Compound; Symmetry; System; Method; Remark; Result; experimental value
CdZnGeSe4; I-4; -2.4% uniaxial strain parallel to [100]; r²SCAN; -; theoretical E_g^dir 1.317 eV; -
Ti3P; Pm-3n; -; optB88-vdW; -; enthalpy of formation -0.59 eV atom⁻¹; -
ordered Cd2PbSe2.5Te0.5; P3m1; pressure: 0.5 GPa; SevenNet-0 (machine-learned potential); -; V/N 33.6 Å3/atom; -
ordered Cd0.125Zn0.875S0.625Se0.375; P3m1; -; r²SCAN; without LO-TO splitting; highest Γ-point phonon frequency 340 cm-1; -
CuAl2SeTe3; P1; -; LDA; doubtful: it includes the strain energy of another functional's geometry; enthalpy of formation -0.35 eV atom⁻¹; -
Sn8Si7C; R3m; -; PET-OMAD-S (machine-learned potential); -; minimum optical phonon frequency ω_min at the Γ point (imaginary modes negative) 20.33 cm-1; -
Li5CuO4; C2/m; -; mBJ; -; electron effective mass m* 1.52 m₀; -
K2SrCd2S4; C2/m; -; PBEsol; -; bulk modulus B 26 GPa; -
VPt2; Cmcm; -; r²SCAN; -; N(E) within ~0.2 eV of E_F 0.878 states/eV per atom; -
Sr2SiGeO6; P21; -; PBEsol; -; bulk modulus B 59 GPa; -
Mg2LaTaO6; C2/m; -; r²SCAN; -; enthalpy of formation -3.09 eV atom⁻¹; -
aluminium antimonate (AlSbO4); P2/c; -; r²SCAN; -; "mean electronic dielectric constant ε_∞ 3.752; zero-frequency electronic refractive index (directional average) 1.937"; -
zirconium disulphide (ZrS2); P6_3mc; +1.2% uniaxial strain parallel to [0001]; rev-vdW-DF2; -; theoretical band-gap energy 0.96 eV; unstrained ZrS2 (P-3m1): band gap 1.82 eV
La2ScZrP4; P2/m; -; HSE06; -; N(E) within ~0.2 eV of E_F 0.209 states/eV per atom; -
Ca2Mg2AsS2Cl; Imm2; -; HSE06; -; theoretical E_g^dir 2.816 eV; -
Hf2ZrN2; R3m; -; PBEsol; -; "elastic tensor component C33 378.1 GPa; elastic tensor component C44 24.77 GPa; Drude plasma energy ħω_p averaged over directions 3.022 eV; ω_p (basal plane) 2.824 eV; ħω_p,c 3.382 eV; direction-averaged ρλ 15.56 10⁻¹⁶ Ω m²"; -
Y2Co4AlGa3; Amm2; -; PBEsol; -; bulk modulus B 124 GPa; -
Hf2ZrInC; P4/mmm; -; r²SCAN; -; enthalpy of formation -0.60 eV atom⁻¹; -
ordered In0.6Ga0.4Sb; R3m; -; PBEsol; without LO-TO splitting; highest Γ-point phonon frequency 205 cm-1; -
Na3ScP2O8; C2/m; -; r²SCAN; -; harmonic mean of the directional hole effective masses 2.985 m₀; -
LaYPt2B2N2; P4mm; -; PBEsol; -; electrical resistivity at 300 K 29.7 μΩ·cm; -
CaCu4P2; R-3m; -; optB88-vdW; -; theoretical band-gap energy 0.00 eV; -
AgIn3As2Se2; P-4m2; -; r²SCAN; -; "minimum optical phonon frequency ω_min at the Γ point (imaginary modes negative) 29.29 cm-1; average lattice thermal conductivity at 300 K 2.274 W/mK; phonon thermal conductivity perpendicular to the c-axis at 300 K 2.764 W/mK; mean κ_lat of the monoisotopic crystal at T = 300 K 2.280 W/mK"; -
ordered Zr0.5Hf0.5N; P-6m2; -; PBEsol; without LO-TO splitting; highest Γ-point phonon frequency 656 cm-1; -
Cs4Cu4Te3Se; Cm; -4.5% uniaxial strain along [100], other dimensions held; evGW@r²SCAN; -; theoretical band-gap energy 2.26 eV; -
PtCuGa2; I-4m2; -; HSE06; without LO-TO splitting; highest Γ-point phonon frequency 202 cm-1; -
ZrPtPd2; P4/mmm; -; SCAN; -; V/N 15.8 Å3/atom; -
SrPtTe; I4_1md; -; r²SCAN; -; N(E) within ~0.2 eV of E_F 0.173 states/eV per atom; -
Al5N2As2Sb; R3m; -; rSCAN; -; N(E) within ~0.2 eV of E_F 0.130 states/eV per atom; -
TaAu; P4/nmm; -; PBEsol; -; "N(E) within ~0.2 eV of E_F 0.982 states/eV per atom; Fermi velocity averaged over the Fermi surface 2.927 10⁵ m/s"; -
Zr2AuAg; Cmmm; -; LDA; doubtful: it includes the strain energy of another functional's geometry; enthalpy of formation -0.31 eV atom⁻¹; -
BaSr2Pb3S6; C2/m; with the lattice vectors of BaCa2Pb3S6; RS-DDH; -; theoretical E_g^dir 2.565 eV; -